Computed values

DFT (r2SCAN) predicts that Al2As3F15 (space group P31m) has an E_form of -2.8 eV/atom.

DFT (r2SCAN) gives Zn3PtPdIrCoCr (space group P4mm) a V/N of 14 A^3/atom.

the learned potential PET-OMATPES, at its own relaxed structure and not DFT's gives Co2WN2 (space group P63/mmc) an equilibrium volume predicted by a machine-learned interatomic potential of 10.23 A^3/atom, an E_f (MLIP energies, MLIP-relaxed geometries) of -0.157 eV/atom and a machine-learned force field energy above the hull of competing phases at MLFF-optimised geometries of 94 meV/atom.

r²SCAN+rVV10 gives Cu4AuPO4 (space group P4/nmm) a V/N of 14 A^3/atom.